Calculated properties

| formula | space group | system | functional | remark | result |
|---|---|---|---|---|---|
| (10-10)-oriented CuY2Mg3 surface | P6_3/mmc | 5.1 Å slab | r2SCAN+SOC | - | vacuum work function 3.28 eV |
| (100)-oriented Ga2Mo2Ti surface | P4/mbm | 13.3 Å slab | r2SCAN meta-GGA | - | mean nearest-neighbor separation 2.527 Å; height difference between the highest and lowest nuclei in the film 12.12 Å; separation of the closest pair of atoms 2.450 Å |
| Au2Nb | Cmcm | gold-site copper (Cu_Au), substituted fraction x = 1/24 | r2SCAN meta-GGA | - | cell parameter a 8.567 Å; unit cell dimension b 5.021 Å; c lattice constant 4.807 Å; doped-site bond distance d_avg, averaged over the 12 nearest neighbours 2.864 Å; ΔV/V (per-atom volumes) -0.707 % |
| B2 AlPd | Pm-3m | - | EAM (force field) | - | V/N 16.1 Å^3/atom |
| Al3AuRh2Zr3 | P-62m | neutral gold antisite on the zirconium site (Au_Zr), cell size N_atoms = 27 | r2SCAN+SOC | - | DOS within ~0.4 eV of EF 0.445 states/eV per atom |
| ZnSn2O3 | Pmn2_1 | - | r2SCAN+D3(BJ) | - | V/N 18.3 Å^3/atom |
| Sn3RuSr | I4mm | tin-site lead (Pb_Sn) (6-fold site), substituted fraction x = 1/15 | DFT (PBEsol) | doubtful: the cells may differ in a second way, such as a distortion that only some of them made, so their differences needn't come from the stated change | DOS within ~0.4 eV of EF 0.602 states/eV per atom |
| Co3Y2Ge | R-3m | - | rev-vdW-DF2 | - | DOS within ~0.4 eV of EF 1.109 states/eV per atom |
| MgY2Rh4P3 | C222 | Hf substituting for Y, 1 in 6 | DFT (PBEsol) | doubtful: it relaxed to a cell whose proportions differ from the given one's by over 8% | DOS within ~0.4 eV of EF 0.460 states/eV per atom |
| Al3In2As3Sb2 | Imm2 | neutral antimony antisite on the aluminum site (Sb_Al) (site 3 of 3), 50 atoms per supercell, pure elements as reference | AM05 | doubtful: it includes the strain energy of another functional's geometry | E_form 1.93 eV |
| (001)-oriented Rh4YGe2 surface | P4_2/mnm | 9.6 Å slab | DFT (PBEsol) | - | vacuum work function 4.49 eV |
| Y6TaNbO14 | C2/m | neutral O vacancy (site 2 of 5), 44-atom cell | HSE06 hybrid DFT | - | theoretical largest Eg near the Fermi energy 2.776 eV; theoretical HOMO-LUMO gap 1.950 eV |
| (11-20)-oriented MoVN2 surface | P-6m2 | 4.2 Å slab | r2SCAN meta-GGA | - | DOS within ~0.2 eV of EF 0.705 states/eV per atom |
| barium metatitanate (BaTiO3) | Pm | neutral vacant oxygen site (Va_O) (next to 2 Ti), 30 atoms per supercell, pure elements as reference | SevenNet-l3i5 (machine-learned potential) | doubtful: the cell, or its vacuum, may be too small for this result | E_form 5.20 eV |
| Nb2Cu3Al | P63/mmc | (10-10) surface, 12.8 Å film | HSE12s | - | net magnetic moment μ 0.15 μB per atom |
| Bi2Se3O10 | C2/c | selenium-site indium (In_Se) (4-fold site), substituted fraction x = 1/6 | HSE06 hybrid DFT | doubtful: it includes the strain energy of another functional's geometry | substitution energy E_sub 1.82 eV |